First-principles data

crystal, case, functional, remark, result
"rearranged form of fluorinated β-Ga2O3(010), with terminal F and bridging F", "recoil ejection of O from the surface, kick 25° from the outward normal at a random open azimuth to the O atom, which has 3 O-Ga bonds to the surface and lies 1.75 Å below the highest atom, 1.37 nm² cell at 0 K", r2SCAN molecular dynamics, not checked against measurements, est. post-escape outward K.E. of O (recoil energy 10.05 eV) 0.49 eV; est. post-escape outward K.E. of O (recoil energy 10.64 eV) 1.43 eV; est. post-escape outward K.E. of O (recoil energy 12.66 eV) 3.52 eV
"initially bare Al(111), then modified (added O: 4.8 per nm²)", "recoil ejection of O from the surface, kick along the outward normal to the O atom, which has 3 O-Al bonds to the surface and lies 0.01 Å below the highest atom, 0.83 nm² cell at 0 K", r2SCAN molecular dynamics, not checked against measurements, est. post-escape outward K.E. of O (recoil energy 9.763 eV) 0.04 eV; est. post-escape outward K.E. of O (recoil energy 10.3 eV) 1.16 eV; est. post-escape outward K.E. of O (recoil energy 11.27 eV) 2.49 eV